Computed values

- pseudomorphic Ti on bare TiN(111), ending in Ti: rev-vdW-DF2 (remark: the same calculation in r2SCAN+rVV10 missed its lab check on wetting; the slab's magnetism may be an artefact) energy per atom to add ML 1, referenced to strain-free bulk metal (negative if wetting) -0.07 eV, layer 2 addition energy per atom, relative to the equilibrium bulk metal -0.04 eV, layer 3 addition energy per atom, relative to the equilibrium bulk metal 0.06 eV, difference in surface energy between the 1 ML-covered and clean substrate, film atoms referenced to the bulk metal -0.14 J m-2, adsorption energy per atom of the first monolayer, free-atom reference (positive = exothermic) 5.45 eV
- Si(100)-(2×1):H with one H per dimer atom, reaction BuSH → SBu* + H* (by S-H scission, opening one of the surface's Si-Si bonds; BuSH = butanethiol), 1.18 nm² cell, gas at 10 Pa: transition-state theory on ωB97M-V//r2SCAN+rVV10 (remark: r2SCAN+rVV10 missed its lab check on sticking probabilities) log10(r_net / s⁻¹) per site at 150 °C, competing reactions neglected -13.5, log10(r_net / s⁻¹) per site at 250 °C, competing reactions neglected -11.0, log10(r_net / s⁻¹) per site at 350 °C, competing reactions neglected -9.2, log10(r_net / s⁻¹) per site at 450 °C, competing reactions neglected -8.0
- C (Fd-3m), Zn on C's site, charge +1, 3 unpaired electrons, no free-carrier scattering, 1e20 defects/cm³: PBEsol (partly with r2SCAN force constants) + T-matrix and Boltzmann transport (remark: the same calculation in r2SCAN missed its lab check on dopants that give free carriers; leaves out scattering by the defect's spin or reorientation; from a small supercell, whose images affect the defect strongly) kL (T = 300 K, boundary scattering length 20 nm) 64.9 W/m-K, kL (T = 300 K, boundary scattering length 100 nm) 178 W/m-K, kL (T = 300 K, boundary scattering length 1000 nm) 343 W/m-K
- amorphous In-Ga-Zn oxide (In:Ga:Zn = 4:2:3), In atom (bonded to 6 O; 3.86 Å from the defect) at an O vacancy holding one H (charge +1; as H on metal; the missing O was bonded to 1 In, 1 Ga and 2 Zn; nearest metals Zn at 1.8 Å, Zn at 2.1 Å, In at 2.5 Å, Ga at 2.9 Å and Zn at 3.4 Å): r2SCAN meta-GGA (remark: not checked against measurements; a learned potential made the glass; without the cell's charged background, about 0.2 eV higher per unit of positive charge; with the core hole its sign may differ) In 1s binding energy shift in the initial-state approximation, relative to the In mean in the pristine film 0.01 eV, initial-state In 1s core-level binding energy shift relative to the same atom in the defect-free structure 0.09 eV
- gas-phase dissociative ionization e⁻ + MoMeF2 → MoF2⁺ + CH3 + 2 e⁻: PBE0-D3(BJ)//ωB97X-D3(BJ) (remark: not checked against measurements) thermodynamic threshold energy at 0 K 11.39 eV
- EI fragmentation Rh(CO)(N2) + e⁻ → [CO]⁺ + Rh(N2) + 2e⁻ (gas phase): CCSD(T)//ωB97X-D3(BJ) (remark: not checked against measurements; some of this molecule's thresholds have a large triples correction) thermodynamic threshold energy at 0 K 16.15 eV
- 3C-SiC (#216), interstitial Al diffusion, path: the lowest for long-range travel, charge +3: r2SCAN meta-GGA (remark: not checked against measurements) diffusion barrier at -1.5% volume change under isotropic (hydrostatic) strain 3.089 eV, diffusion barrier at +1.5% volume change under isotropic (hydrostatic) strain 3.016 eV, migration energy at -2% biaxial strain in the (001) plane for the most favorable orientation 3.098 eV, migration energy at +2% biaxial strain in the (001) plane for the most favorable orientation 2.965 eV, lowest migration barrier over all orientations with uniaxial stress along [110] giving -1% strain 3.021 eV, lowest migration barrier over all orientations with uniaxial stress along [110] giving +1% strain 2.990 eV
- amorphous 1:3:2 indium-gallium-zinc oxide, In atom (with a share of the trapped electrons; neighbours O at 2.08, 2.15, 2.25 and 2.36 Å; nearest metal In at 2.91 Å; 1.89 Å from the defect) at an O vacancy (charge 0; the missing O was bonded to 2 In, 1 Ga and 1 Zn; nearest metals In at 1.8 Å, In at 1.9 Å, Ga at 2.2 Å, Zn at 2.5 Å and Ga at 3.6 Å): HSE06 on r2SCAN geometries (remark: such values missed their lab check, which had only other elements; a learned potential made the glass) C_Q(¹¹⁵In) -249 MHz, EFG tensor asymmetry 0.63
- monoclinic HfO2 (#14), N-for-O substitution neighboring the H interstitial, in its lowest form at each charge: HSE06 hybrid DFT (remark: not checked against measurements) lowest principal elastic dipole moment at charge 0 (positive sign: defect expands the lattice) -0.6 eV, second-largest principal component of the elastic dipole tensor for charge state 0 (positive if the defect expands the lattice) 2.5 eV, highest principal component of the elastic dipole tensor, P_max (charge state 0, positive for expansion of the host) 6.6 eV
- gaseous TiMe3⁺, singlet, cation of: trimethyltitanium: ωB97X-D3(BJ) titanium–carbon distance (centre to ligand) 1.995 angstrom, θ(C–Ti–C) 104 °
- GaAs (#216), S_As at the Ga-core Lomer edge dislocation, Burgers vector 1/2⟨110⟩, line along ⟨110⟩, glide plane (001), core structure: 5/7 ring, one defect per 16.0 Å of line: r2SCAN meta-GGA (remark: the crystal between the cell's cores is strongly sheared) nearest-neighbor distance of S at the dislocation core, charge state +1 2.34 angstrom, net atomic charge of S at the dislocation core from Löwdin population analysis, charge state +1 -0.08 e, distance from the dislocation core center to the most stable site, q = +1 3.5 angstrom, excess Voronoi volume, in the undecorated dislocation core, of the lowest-energy site for defect charge +1 -6.0 %
- the reaction IrF* → Ir* + F* on Ir(211) precovered with 16.4 B per nm², 1.09 nm² cell: harmonic transition-state theory on r2SCAN+rVV10//rev-vdW-DF2 (remark: the same calculation in rev-vdW-DF2 missed its lab check on clean surfaces' barriers; the surface itself rearranges; an adsorbed state may be short-lived; the saddle has no imaginary mode on a rigid slab) 300 °C reverse rate constant per site at unit coverages, log10(k/s⁻¹) -4.4
- Br atom elimination from Si(O)HBr upon gas-phase electron capture to leave the Si(O)H⁻ anion: B2GP-PLYP-D3(BJ)//ωB97X-D3(BJ) (remark: not checked against measurements) thermodynamic threshold energy at 0 K 1.81 eV
- fully oxygen-covered TiN(111), with the O adatoms extending the N sublattice and a third of them carrying H, surface Ti atom (bonded to 3 O, and to N of the adsorbate; 0.6 Å above the adsorbate-free surface's top heavy atom) beside adsorbed atomic N, coverage 1.08 per nm²: r2SCAN on r2SCAN+rVV10 geometries (remark: an idealized termination; a bond of the surface opens) ground-state QTAIM charge of Ti 2.16 e, Bader charge on core-ionised Ti, counting the hole's positive charge 1.83 e
- amorphous Ga-Zn-O with Ga:Zn = 1:2, Zn atom (with a share of the trapped electrons; neighbours O at 1.98, 2.04 and 2.04 Å; nearest metal Zn at 2.49 Å; 1.51 Å from the defect) at an O vacancy (charge 0; the missing O was bonded to 4 Zn; nearest metals Zn at 1.5 Å, Zn at 1.5 Å, Zn at 1.8 Å, Ga at 2.9 Å and Zn at 3.0 Å): r2SCAN meta-GGA (remark: a learned potential made the glass) increase in s-electron count within the atomic sphere relative to the same atom without the defect 0.05
- aqueous equilibrium [Sb(OH)3] + H3PO4 + H2O ⇌ [Sb(H2PO4)(OH)2(H2O)2], ligand, in any protonation state: phosphate: ωB97M-V/SMD//B3LYP-D4 with no outer waters (remark: not checked against measurements, and ωB97M-V/SMD's mean absolute error on binding constants is 8.1 log units) log_10 K (25 °C) 1.5, standard reaction Gibbs energy at 25 °C -8.5 kJ mol⁻¹